{"formula": "bismuth chromite (BiCrO3)", "sg": "C2/c", "xc": "r2SCAN+rVV10", "formation enthalpy [eV atom⁻¹]": -1.91}
{"formula": "Mo7Cr", "sg": "R-3m", "case": "(01-11) surface plane", "xc": "r²SCAN", "electron work function [eV]": 4.01}
{"formula": "CuCdAlS3", "sg": "Cm", "case": "As on S's site", "xc": "r2SCAN, against HSE06's band edges", "donor level below the CBM [eV]": 1.64, "acceptor transition level relative to the valence band maximum [eV]": 1.12, "depth ΔE of the deepest defect level from the closer of E_c and E_v [eV]": 0.81, "defect emission peak energy [eV]": 0.94, "classical carrier capture barrier ΔE_b [eV]": 1.26}
{"formula": "ScFeSi", "sg": "Pnma", "case": "(101) surface", "xc": "r²SCAN", "surface energy [J/m^2]": 1.71}
{"formula": "Cu2TiAl", "sg": "Fm-3m", "case": "(110) surface", "xc": "r²SCAN", "remark": "on (110), N next to Ti, H to Cu and Ti", "dissociation barrier of adsorbed NH3 (r2SCAN) [eV]": 1.00, "r2SCAN TS energy for NH3 dissociation relative to the gas-phase molecule and clean surface [eV]": -0.318, "E_ads(dissociated NH3, adjacent fragments, r2SCAN) [eV]": -1.66}
{"formula": "Fe2GeO5", "sg": "P-1", "xc": "r2SCANh", "calculated VBM–CBM gap [eV]": 2.39}
{"formula": "Ta2GaC MAX phase", "sg": "P63/mmc", "case": "(10-11) surface plane", "xc": "r²SCAN", "surface energy [J/m^2]": 2.33}
{"formula": "Mg3ZnSe4", "sg": "P-43m", "xc": "r2SCAN+rVV10", "largest principal effective mass of holes [m_0]": 1.13, "VB1–VB2 splitting at the VBM [eV]": 0.00, "smallest energy separation to the next band among states near the valence band maximum [eV]": 0.00, "depth of the highest opposite-spin valence state below the valence band maximum [eV]": 0.00}